YbMgH₄ (space group Cmc2₁) by r2SCAN => mean Bader atomic volume of ytterbium 16.3 Å3, mean Bader atomic volume of magnesium 5.7 Å3, mean Bader atomic volume of hydrogen 10.5 Å3
Na2CuO2 (space group Immm) by r2SCAN => energy separation to the next valence band of the same spin 0.15 eV
Ag₂Zn₅Ga (space group I4mm) by r2SCAN => mean Bader atomic volume of silver 18.0 Å3, mean Bader atomic volume of zinc 13.9 Å3, mean Bader atomic volume of gallium 16.7 Å3
Y4Ni4Bi3Sb5 (space group P-4m2) by r2SCAN => ħω_p (intraband, unscreened) 4.16 eV, smallest principal Drude plasma energy ħω_p 2.50 eV, lowest volume plasmon energy Ep 15.14 eV, αs (opaque sample) 39 %, T_lum (film thickness 10 nm) 30 %, width of the energy range where the principal components of Re ε differ in sign 0.00 eV
TiMoB₂ (space group Amm2) by r2SCAN => free-carrier plasma frequency 3.28 eV, RMS Fermi velocity 5.03 ×10⁵ m/s, product of resistivity and mean free path 24.5 ×10⁻¹⁶ Ω m², plasma frequency along the direction where it is lowest 2.78 eV, highest plasma frequency ωp in any direction 3.51 eV, product of resistivity and electron mean free path along the most favourable axis 20.9 ×10⁻¹⁶ Ω m²
Mg₃Rh₃In₂ (space group Pmmm) by r2SCAN => reflectance (λ = 450 nm) 41 %, reflectance (λ = 550 nm) 51 %, reflectance (λ = 633 nm) 58 %, reflectance (λ = 650 nm) 58 %
UGeMoO₆ (space group P4₂nm) by r2SCAN+U shifted to the HSE06 gap => no(589 nm) 2.37, RI at 589 nm (along c) 2.55
Y₄RuCu (space group C2/c) by r2SCAN => minimum Y–Ru interatomic distance 2.73 Å, minimum Y–Cu interatomic distance 2.92 Å
HfFe₄In (space group F-43m) by r2SCAN => real part of the relative permittivity at 633 nm 0.75, ε2 at 633 nm 25
MnPtAl (space group P6₃/mmc) by r2SCAN => real part of the relative permittivity at 633 nm -4.4, ε2 at 633 nm 18
C13H24OS2 (space group P21) by r2SCAN+rVV10 => C44 6.6 GPa, C55 5.9 GPa, C66 9.0 GPa, C15 -1.8 GPa, C25 0.6 GPa, C35 -0.2 GPa
FeRu₄Zn₂Ge (space group P4/mmm) by r2SCAN => DOS at EF 0.90 per eV per atom